orthorhombic Sc3IrO7 in No. 20 by r2SCAN meta-GGA => mh* along b 2.4 m₀, m*h,a 3.7 m₀, hole effective mass along the c axis 5.0 m₀
monoclinic C10H4Br2N4S4 in No. 14 by r²SCAN+rVV10 => me* 1.90 m₀
rhombohedral In6GeBr8 in No. 148 by r²SCAN+rVV10 => absolute value of the nuclear quadrupole coupling constant of germanium 3.97 MHz, highest ν_NQR(Ge) 0.661 MHz
orthorhombic ordered Ba0.5Ca1.5Ge in No. 26 by r2SCAN meta-GGA => 5p orbital population per Ba atom (occupied states) 6.0, occupied Ba 5p band center relative to the valence band maximum -13.63 eV, 4s orbital population per Ge atom (occupied states) 1.7, occupied Ge 4s band center relative to the valence band maximum -7.23 eV, 4p orbital population per Ge atom (occupied states) 4.5, occupied Ge 4p band center relative to the valence band maximum -0.95 eV
monoclinic Cr4Rh3Ir2 in No. 12 by r2SCAN meta-GGA => DOS(EF) (with SOC) 0.86 per eV per atom, cohesive energy Ec including the spin-orbit interaction 4.89 eV/atom
rhombohedral CsRb2TlCl6 in No. 148 by r²SCAN+rVV10 => me* (DOS) 1.2 m₀, effective density of states at the conduction band edge at 300 K 3.5e+19 cm^-3, energy separation to the next conduction band 2.82 eV, effective hole mass 8.9 m₀, valence-band density-of-states effective mass 20 m₀, 300 K effective density of valence-band states NV 2.2e+21 cm^-3
CoPt6Zn in P4/mmm by r2SCAN meta-GGA => mean imaginary part of the interband dielectric function from 800 to 2500 nm 49
orthorhombic Sc6Mg5Ag in No. 65 by r2SCAN meta-GGA => imaginary dielectric function ε2 (interband only) at 0.5 eV 40, imaginary dielectric function ε2 (interband only) at 0.75 eV 27, imaginary dielectric function ε2 (interband only) at 1 eV 20, imaginary dielectric function ε2 (interband only) at 1.25 eV 20, imaginary dielectric function ε2 (interband only) at 1.5 eV 21, imaginary dielectric function ε2 (interband only) at 2 eV 16
monoclinic La3Rh4Sn2 in No. 12 by r2SCAN meta-GGA => g(EF) 0.51 per eV per atom
trigonal CaHfTeO6 in No. 163 by r2SCAN meta-GGA => mean Ca Bader volume 12.6 Å^3, mean Hf Bader volume 10.2 Å^3, mean Te Bader volume 8.4 Å^3, mean O Bader volume 15.2 Å^3
C9H7ClN2O2 in P-1 by r²SCAN+rVV10 shifted to the HSE06 gap => refractive index in the long-wavelength limit 1.88, optical permittivity ε_opt 3.53, index of refraction at 589 nm 2.05, Δn (long-wavelength limit) 0.448, optical birefringence at 589 nm 0.741, threshold energy for direct absorption of 1 per micrometer 2.55 eV
tetragonal LaNi4P3 in No. 123 by r2SCAN meta-GGA => real part of the dielectric function at 633 nm -5.2, imaginary part of the relative permittivity at 633 nm 12
monoclinic Cs2La2US6 in No. 12 by r²SCAN+rVV10 => absolute value of the nuclear quadrupole coupling constant of lanthanum 41.9 MHz, highest ν_NQR(La) 8.99 MHz
rhombohedral Sc3Rh4Al in No. 166 by r2SCAN meta-GGA => Vzz(Al) -0.16 ×10²¹ V/m², (Vxx − Vyy)/Vzz at the Al site 0.00, absolute value of the nuclear quadrupole coupling constant of aluminum 0.550 MHz, highest ν_NQR(Al) 0.165 MHz
trigonal GaAlVF6 in No. 149 by r²SCAN + spin-orbit coupling => magnetocrystalline anisotropy K 0.047 MJ/m³, magnetic anisotropy energy (MAE) 0.039 meV per magnetic atom, spin part of the magnetisation 0.26 T
monoclinic Li2CuRhO4 in No. 10 by r2SCAN meta-GGA => first-neighbor distance r(Cu–O) 1.92 Å, first-neighbor distance r(Li–O) 2.02 Å, first-neighbor distance r(Rh–O) 2.02 Å